First-principles data

r2SCAN run on FeCoPt2 in Cmmm finished: density of states within about 0.4 eV of the Fermi level = 0.648 states/eV per atom, spin polarisation near the Fermi level = -55.33 %, largest spin moment on one atom = 3.304 μB